DFT results

HSE06 hybrid DFT run on Si dangling bond backed by two O and one Si near the SiO2/Si(001) interface (model 2), 0.9 Å into the amorphous SiO2 from interface 1, total charge 0, reaction: Si• + HCl → Si-Cl + H (remark: one path at one site in one model; a route with other bond changes is lower; not checked against measurements) finished: apparent activation energy relative to the separated neutral dangling bond and gas-phase HCl = 0.78 eV
HISS run on As DB (AsGaIn back-bonded) near Al2O3/In0.5Ga0.5As(001) with As termination, 1.4 Å into the In0.5Ga0.5As from interface 2, the lower As-terminated (001) face of In0.5Ga0.5As against Al2O3, total charge 0, reaction: among the atoms of As• + HCl, a step that breaks As-H and forms As-H (remark: one path at one site in one model; a more direct path may be much lower; the dangling bond's spin starts on another atom; not checked against measurements) finished: apparent activation energy relative to the separated neutral dangling bond and gas-phase HCl = 0.75 eV
HSE06 hybrid DFT run on threefold-coordinated C atom (Si_3≡C•) near the interface of SiO2 on polar 4H-SiC faces, 0.8 Å into the 4H-SiC from interface 2, the C face, (000-1), of 4H-SiC against SiO2, total charge 0, reaction: among the atoms of C• + HCl, a step that breaks Cl-H and forms Si-Cl and O-H (remark: one path at one site in one model; a more direct path may be much lower; not checked against measurements) finished: apparent activation energy relative to the separated neutral dangling bond and gas-phase HCl = 1.97 eV
HSE06 hybrid DFT run on Ge DB backed by three O atoms near the Ge(001)/GeO2 interface, 3.7 Å into the amorphous GeO2 from interface 2, total charge 0, reaction: Ge• + HCl → Ge-Cl + H (remark: one path at one site in one model; the released atom ends up bonded, not free; an end point may not be fully relaxed; more than one step, with one saddle converged; not checked against measurements) finished: apparent activation energy relative to the separated neutral dangling bond and gas-phase HCl = 1.38 eV